Computed values

tetragonal ordered Sn0.75Ge0.25 (P-4m2, no. 115)
functional: PET-MAD-S 1.6 (machine-learned potential)
remark: metallic, and in good metals electrons carry most of the heat; the lattice part leaves out scattering by electrons, so may be too high
electron thermal conductivity at room temperature via the Wiedemann–Franz relation (PBEsol including spin–orbit interaction): 32.00 W/m-K
κl,avg (300 K): 13.35 W/m-K
lattice thermal conductivity perpendicular to the c axis at room temperature: 13.34 W/m-K
κL along the c axis at room temperature: 13.38 W/m-K
isotopically pure lattice thermal conductivity κ_pure at room temperature, averaged over x, y and z: 14.01 W/m-K

AgAsCO (P21/m)
functional: DFT-LDA
formation energy from the elements: 0.01 eV per atom